Simulation summary

r2SCAN+rVV10 predicts that In_4 on single-layer MoSe₂ (lowest heaped or upright form) has a r_min(In-In) within the cluster of 2.78 Å, a shortest bond length to surface Se of 2.90 Å, a total Bader charge of the cluster of 0.72 e, a cluster net spin magnetic moment from Hirshfeld analysis of 0.0 μ_B and an adhesion energy from a single-point free-cluster reference at the supported geometry (positive if bound) of 1.69 eV.